Computed values

Within r²SCAN, ZnAl2SeS3 (space group P1) is found to have an average partial charge on zinc by Bader partitioning of 0.94 e, an average partial charge on aluminum by Bader partitioning of 2.32 e, an average partial charge on selenium by Bader partitioning of -1.31 e and an average partial charge on sulfur by Bader partitioning of -1.42 e.